ZnAlON in Pmc21, #26 by r²SCAN -> band edge's slope at 300 K (conduction edge at a fixed lattice) -0.19 meV/K, band edge's zero point shift (conduction edge at a fixed lattice) -120 meV, band edge's shift at 300 K (conduction edge at a fixed lattice) -150 meV
alpha-YSF by r²SCAN -> band edge's slope at 300 K (conduction edge at a fixed lattice) -0.10 meV/K, band edge's zero point shift (conduction edge at a fixed lattice) -58 meV, band edge's shift at 300 K (conduction edge at a fixed lattice) -72 meV
hexagonal InGaO3 by r²SCAN -> band edge's slope at 300 K (conduction edge at a fixed lattice) -0.19 meV/K, band edge's zero point shift (conduction edge at a fixed lattice) -111 meV, band edge's shift at 300 K (conduction edge at a fixed lattice) -140 meV
chalcopyrite ZnSnP2 in I-42d by r²SCAN -> band edge's slope at 300 K (valence edge at a fixed lattice) 0.10 meV/K, band edge's zero point shift (valence edge at a fixed lattice) 21 meV, band edge's shift at 300 K (valence edge at a fixed lattice) 40 meV